Computed values

formula	space group	case	method	result
Pd18Ge9F	P-6	no spin	r2SCAN	average volume per atom 15.0 Å³/atom
YNiHg	Cmcm	-	r2SCAN	heat of formation -0.47 eV per atom